DFT results

Task: estimate the HSE06+D3 result for CB4Cl6O in R3m.
Answer: electron band mass 2.53 mₑ

Q: What does r²SCAN give for In3Ga3P2Sb4 in Cm (ε_biax = +1.5% in the (001) plane)?
A: The calculated band gap E_g is 0.00 eV.